Calculated properties

Q: What does scalar-relativistic ωB97M-V give for a two-atom system of uncharged N and Si in free space (lowest state found, E(AB) − E(A) − E(B)) (remark: not checked against measurements; the basis may hold a barely bound electron too tightly)?
A: The interaction potential at an internuclear distance of 0.15 Å is 3889.0 eV.

Task: estimate the r2SCAN+rVV10 result for HNEt2 adsorbed on Ru(0001), with a quarter layer of O in hcp hollows (2×2) (coverage 0.99 per nm², intact).
Answer: shortest bond from adsorbate N to surface Ru 2.31 Å, shortest H···O hydrogen-bond distance (adsorbate N-H donor) 2.04 Å, largest C-N bond length change upon adsorption 0.034 Å and largest C-H bond length change upon adsorption -0.017 Å

Q: What does LAK on r2SCAN geometries give for an In atom (bonded to 5 O; 3.96 Å from the defect) at an O vacancy (charge 0; the missing O was bonded to 2 In, 1 Ga and 1 Zn; nearest metals In at 2.1 Å, Zn at 2.2 Å, In at 2.3 Å, Ga at 2.4 Å and Zn at 3.3 Å) in non-crystalline InGaZnO4 (remark: such values missed their lab check, which had only other elements; a learned potential made the glass)?
A: The ¹¹⁵In NMR quadrupolar coupling parameter C_Q is -184 MHz.

Q: What does HSE06 (partly with r2SCAN force constants) + T-matrix give for the Ni_i defect in zinc-blende InP (zero net charge) (remark: not checked against measurements; rough, as an atom is too loosely held to be harmonic)?
A: The frequency of resonant phonon scattering is 1.3 THz.

Q: What does r2SCAN+rVV10 give for the etch reaction NiCl2(s) + HI(g) → NiClI(g) + HCl(g) of NiCl2 (bulk) [R-3m]?
A: The overall reaction energy per atom removed is 2.37 eV.

Q: What does rev-vdW-DF2 give for Cd_Ga in free-standing monolayer GaSe (remark: a lower bound, as the guest's own compounds aren't counted; not checked against measurements)?
A: The uncharged-defect formation energy (Ga-rich, μ_Cd from bulk hcp Cd) is 1.16 eV and the uncharged-defect formation energy (Se-rich, μ_Cd from bulk hcp Cd) is 0.10 eV.

Task: estimate the PBE0-D3(BJ)//ωB97X-D3(BJ) result for the dissociative attachment process e + MoClBr4 → Br + MoClBr3⁻ in the gas phase (remark: not checked against measurements).
Answer: thermochemical onset at 0 K -1.52 eV

Q: What does r2SCAN+rVV10 with PBEsol's Born charges and ε∞ give for Be-doped rock-salt MgO (2 Be replacing Mg in 16 formula units) (one quasi-random cell, (111) film at +1% biaxial strain, space group P1, pseudocubic axes a ≤ b ≤ c, single domain at 0 K and fixed strain) (remark: this method missed its lab check; r2SCAN+rVV10 misses the rise in permittivity seen in real (Be,Mg)O films)?
A: The average static dielectric constant is 9.97, the zero-frequency dielectric constant for E ⊥ film plane is 9.77, the a-axis static dielectric constant is 9.66, the total (electronic + ionic) dielectric constant along b is 9.69 and the static permittivity ε_c is 10.6.

Task: estimate the r2SCAN+rVV10 result for the reaction O-H* + SiMe3(NMe2) → O-SiMe3* + HNMe2 (first ligand exchange) on hydroxylated TiO2 (anatase) (001), 4.7 terminal OH/nm^2 (lateral cell area of 1.28 nm²) (remark: this method missed its lab check on barriers; a barrierless path may exist; a higher saddle may lie on the way; a lower path may exist; the saddle covers only a later part of the step).
Answer: energy barrier measured from an intermediate 0.79 eV, transition state energy with respect to the isolated reactants -0.53 eV and reverse activation energy from the adsorbed products 0.93 eV

Q: What does PBE0-D3(BJ)//ωB97X-D3(BJ) give for the gas-phase dissociative electron attachment e⁻ + Nb(O)Me → NbO + CH3⁻ (remark: not checked against measurements)?
A: The thermochemical onset at 0 K is 2.57 eV.

Task: estimate the PBE0-D3(BJ)//ωB97X-D3(BJ) result for the gas-phase dissociative ionization e⁻ + GeH2(py) → GeH2⁺ (as loosely held pieces) + pyridine + 2 e⁻ (py: pyridine) (remark: not checked against measurements).
Answer: thermochemical onset at 0 K 9.92 eV

Task: estimate the one-shot HSE06 on r2SCAN+rVV10 orbitals and geometries result for a free-standing (110) film of 8 cation layers cut from polar orthorhombic (Pca21) Hf0.5Zr0.5O2 (polar axis c, Hf and Zr in alternate planes, at +3% biaxial strain, bare) (remark: this method missed its lab check; the k-mesh can miss a band edge).
Answer: ionization energy (IE) from the bulk VBM to the mean vacuum level of the two faces 6.92 eV

Q: What does transition-state theory on r2SCAN+rVV10 give for the reaction Mo(CO)6 → MoC6O6* (in which its C bonds to the surface's O) on hydroxylated m-ZrO2(-111) with 4.5 × 10¹⁴ bridging OH/cm² (1.33 nm² supercell, gas pressure 10 Pa) (remark: this method missed its lab check on sticking probabilities; the product can fall back, so it assumes a further step that takes 1 s; with estimated vibrations)?
A: The log₁₀ of the net reaction rate per surface site (s⁻¹) at 150 °C, side reactions ignored is -6.3, the log₁₀ of the net reaction rate per surface site (s⁻¹) at 250 °C, side reactions ignored is -7.7, the log₁₀ of the net reaction rate per surface site (s⁻¹) at 350 °C, side reactions ignored is -8.6 and the log₁₀ of the net reaction rate per surface site (s⁻¹) at 450 °C, side reactions ignored is -9.3.

Task: estimate the ωB97M-V/SMD//B3LYP-D4 result for the first transition state in the aqueous cleavage of the In-O bond of In(OH)2(H2O)-OZn(OH)(H2O)2 (a cluster model of an oxide of In, Ga, Zn or Sn, such as IGZO or ITO) by H2O2 (keeping its O-O bond) (3 further explicit waters, etchant at 1 mol/L, a path on which the metal first binds the new group; at this point: In-O forms).
Answer: Wiberg bond order between the central In and the leaving O 0.41, IAO charge on the central In atom 1.58 e, q_IAO(leaving O) -1.00 e and Wiberg bond index of the forming In–O bond 0.08

Q: What does PBE0-D3(BJ) give for gaseous Si(SiMe3)Cl3?
A: The Si-Si distance (centre to ligand) is 2.339 Å, the distance from the central Si to the ligand Cl atom is 2.055 Å, the intrinsic atomic orbital charge on the central Si is 0.83 e and the net Bader charge on the Si center is 1.68 e.

Q: What does HSE06 ΔSCF on r2SCAN+rVV10 geometries give for a C atom (in C5MoO5; bonded to O and Mo; C-O 1.15 Å, C-Mo 1.96 Å) of the adsorbed product of the step Mo(CO)6 → Mo(CO)5* + CO on α-cristobalite SiO2(101) with 4.9 single silanols per nm² (coverage 0.61 per nm²) (remark: its lab check passed, but had no case like this; the product may have lower forms)?
A: The binding energy E_b of the carbon 1s level with respect to the vacuum level of the surface without adsorbates (calibrated to one measured line) is 292.11 eV.

Q: What does GGA-PBEsol give for CaZn11 [I41/amd] (relaxed using the r2SCAN functional)?
A: The mean Fermi velocity v_F is 8.38 ×10⁵ m/s.

Task: estimate the r2SCAN meta-GGA result for Th segregant at the coincidence interface between Ir(111) and β-Si3N4(0001) (most stable site, solute coverage 1 atom per 1.60 nm², 25:3 coincidence cell, 30° rotation, Si3N4 strained 3.2% and 3.2%) (remark: an idealized interface, with no sites tried inside the Si3N4).
Answer: r_min(Th–N) measured from the solute 2.34 Å, r_min(Th–Ir) measured from the solute 2.98 Å, r_min(Th–Si) measured from the solute 2.99 Å, Bader charge of the thorium solute 2.30 e and Voronoi atomic volume of segregated Th 18.2 Å³

Task: estimate the rev-vdW-DF2 result for AlH(CH3)2* + ScI3* -> AlH(CH3)2I* + ScI2* on Al/Sc-terminated Al3Sc (111) (remark: this method missed its lab check; the saddle is only one stage's, and another may be higher; DFT didn't follow the whole path; the top lies below the separated reactants or products).
Answer: E_a relative to separately adsorbed reactants 0.78 eV

Q: What does HISS give for the (Ti_Si–Vac_C) defect complex in 4H-CSi (hk configuration, C(h) and Si(k) sites, total magnetic moment 1 μ_B for q = +1 and 0 μ_B for q = 0) (remark: the spin is unsure; a lower electronic state was found; from an extrapolated curve; such barriers missed their lab check, and real ones can be far lower)?
A: The ΔE_b for electron capture, q = +1 (classical, from potential energy curves along the configuration coordinate) is 0.78 eV.

Q: What does HSE06 hybrid DFT give for free-standing 2H-MoS2 monolayer with Mo at the S site?
A: The stable defect charge q (E_F = midgap) is 0.00 e, the most positive stable charge state is 1 e and the lower end of the range of stable charges is -1 e.

Q: What does r2SCAN + Landauer transport give for the CsCl-type RuAl(110) / 11 atomic planes of N-terminated rock-salt TiN(111) / CsCl-type RuAl(110) junction (listed from the bottom up, matched at 6:10:6 surface cells, strained by up to 1.6%, each crystal's close-packed rows turned from the last one's by 19° then 19°) (remark: this method missed its lab check on sharp joins of pure metals; an idealized interface; it has moments that may be an artifact)?
A: The resistance–area product (RA) is 2.49 fΩ m², the average electron reflection coefficient is 77.2 % and the G/A (Landauer) is 0.3105 ×10¹⁵ S/m².

Q: What does PBEsol + Boltzmann transport with a constant mean free path give for L12 ScPd3 [Pm-3m] (r2SCAN structure) (remark: not checked against measurements)?
A: The three-axis average of the transverse orbital MR at a field-mean free path product of 100 T nm is 1.0 %, the three-axis average of the transverse orbital MR at a field-mean free path product of 1000 T nm is 28 %, the three-axis-averaged longitudinal orbital magnetoresistance at Bλ = 100 T·nm is 0.46 % and the three-axis-averaged longitudinal orbital magnetoresistance at Bλ = 1000 T·nm is 11 %.

Task: estimate the DD-RSH-CAM result for the As_O defect in polar orthorhombic HfO2 [Pca21] (at the 4a Wyckoff position with 3 Hf + 1 O neighbours, average distance 2.21 Å) (remark: an unsure finite-size correction; this method missed its lab check).
Answer: (+5/+3) level relative to the valence band maximum 3.07 eV and (+5/+3) level's depth below the conduction band minimum 4.04 eV

Task: estimate the LAK with a full core hole on r2SCAN geometries result for an O atom (neighbours Zn at 1.87 Å (which has 4 O), Zn at 1.92 Å (4 O), In at 2.12 Å (5 O); 3.22 Å from the defect) at an O vacancy (charge +2; the missing O was bonded to 1 In, 1 Ga and 2 Zn; nearest metals Zn at 2.4 Å, Zn at 2.4 Å, Ga at 2.6 Å, Zn at 3.3 Å and Ga at 3.4 Å) in amorphous In-Ga-Zn-O (In:Ga:Zn = 1:1:2) (remark: such values missed their lab check; a learned potential made the glass; includes a lasting rearrangement of the glass).
Answer: oxygen K-edge absorption threshold shift ΔE relative to the same atom in the absence of the defect -0.67 eV and E_centroid(with defect) − E_centroid(without defect) for the same atom's O K-edge absorption -0.21 eV

Q: What does PBEsol on rescaled r2SCAN geometries give for a free-standing 1.08 nm thick (0001) film of Os [P63/mmc] (number of atomic layers N = 5)?
A: The Fermi-level DOS per atom is 1.13 states/(eV atom).

Task: estimate the r2SCAN+rVV10 result for Co_6 on TiN(111):O, with O in all sites of the next N layer (lowest-energy structure found, unreacted with the surface) (remark: this method missed its lab check; rests on an intact structure that is metastable against reacting with the surface; an idealized termination).
Answer: ΔE of fission into supported clusters of size 3 and 3 2.00 eV

Q: What does HISS give for the Co_i defect in alpha-Al2O3 (net magnetization 2 μB (q = +3), 3 μB (q = +2), metastable geometry for q = +3) (remark: a lower electronic state was found; such values missed their lab check)?
A: The E_em for electron capture at q = +3 (vertical, if radiative) is 6.46 eV and the vertical valence-band-to-defect transition energy, initial charge +3 is 2.99 eV.

Q: What does r2SCAN meta-GGA give for an In atom (neighbours O at 2.08, 2.08, 2.14, 2.23 and 2.24 Å; nearest metal Ga at 2.93 Å; 4.87 Å from the defect) at an O vacancy (charge +1; the missing O was bonded to 4 In; nearest metals In at 2.1 Å, In at 2.2 Å, In at 2.3 Å, In at 2.7 Å and Ga at 3.6 Å) in amorphous In-Ga-O with In:Ga = 2:1 (remark: not checked against measurements; a learned potential made the glass; this method's Ga and In couplings were 30 to 70% too small in two measured radicals; the isotropic part lacks core polarization; this form is never the stable one in HSE06)?
A: The isotropic hyperfine interaction with the indium-115 nucleus is 91.2 MHz, the ¹¹⁵In hyperfine interaction along the principal axis of weakest coupling is 88.5 MHz, the principal hyperfine parameter A_ii of ¹¹⁵In (second largest in magnitude) is 88.7 MHz and the principal ¹¹⁵In hyperfine coupling constant of greatest magnitude is 96.6 MHz.

Task: estimate the HSE06 on r2SCAN+rVV10 geometries result for gadolinium- and silicon-doped Pca2_1 Hf0.5Zr0.5O2 with the two dopants on 6.25% and 3.12% of the cation sites respectively and 1.56% of the O sites vacant for charge compensation (zero external stress, single Zr15Hf14Gd2SiO63 SQS cell, concerted ferroelectric switching via tetragonal geometry) (remark: not checked against measurements).
Answer: polarization reversal barrier 44.5 meV per formula unit

Q: What does PBEsol (partly with r2SCAN force constants) + T-matrix and Boltzmann transport give for the Sc_Ga defect in wurtzite GaN (neutral, defect concentration 1 × 10²⁰ cm⁻³) (remark: the same calculation in r2SCAN missed its lab check; from a small supercell, whose images affect the defect strongly)?
A: The mode-averaged phonon-defect scattering rate at ν = 1 THz is 0.076 ns⁻¹, the mode-averaged phonon-defect scattering rate at ν = 1.5 THz is 0.37 ns⁻¹, the mode-averaged phonon-defect scattering rate at ν = 2 THz is 1.2 ns⁻¹, the mode-averaged phonon-defect scattering rate at ν = 3 THz is 5.9 ns⁻¹, the mode-averaged phonon-defect scattering rate at ν = 4 THz is 18 ns⁻¹ and the mode-averaged phonon-defect scattering rate at ν = 6 THz is 12 ns⁻¹.

Q: What does PBE0-D3(BJ)//ωB97X-D3(BJ) give for the gas-phase dissociative ionization e⁻ + GeH3Et → GeH3⁺ + C2H5 + 2 e⁻ (remark: not checked against measurements)?
A: The thermochemical onset at 0 K is 11.07 eV.